{"formula": "tin ad-atom on a free-standing InSe sheet one layer thick", "xc": "HSE", "remark": "a further charge may be stable", "thermodynamically stable charge state with the Fermi level at mid-gap [e]": 1, "stable charge state, max. [e]": 2, "most negative stable charge state [e]": 0.00}